Compound & Space group & Case & Method & Result \\
\hline
Al$_3$AsBi$_2$ & P3m1, no. 156 & on the lattice of Al3AsSb2 & PBEsol0 & calculated band gap E$_g$ 0.96 eV \\
Be2NiZnAl2 & Pm & at 12 GPa & DFT (PBEsol) & D(E) averaged from about 0.4 eV below to about 0.4 eV above E$_F$ 0.303 states/eV per atom \\